First-principles data

| Formula | Symmetry | Case | Method | Remark | Isotropic component of the ⁹¹Zr hyperfine tensor [MHz] |
|---|---|---|---|---|---|
| ordered Hf0.5Zr0.5O2 | Pc, no. 7 | La-for-Hf substitution (La_Hf), polar orthorhombic phase, Hf and Zr in alternate (001) planes, charge 0, spin 1/2, about C1 symmetry, nucleus: Zr with 7 O at 2.03 to 2.27 Å, 2.27 Å from the atom with the most spin | HSE06 | a lower, rearranged state exists; the defect's images may have set the spin's place; the isotropic part is numerically unsure by about 3 MHz; the isotropic part lacks core polarization | 4.58 |
| monoclinic ZrO2 | P21/c | interstitial H next to interstitial O, charge 0, spin 1/2, about C1 symmetry, nucleus: Zr with 8 O at 2.06 to 2.31 Å, 2.2 Å from the atom with the most spin | HSE06 | this charge is never the stable one; the isotropic part is numerically unsure by about 3 MHz; the isotropic part lacks core polarization | 15.0 |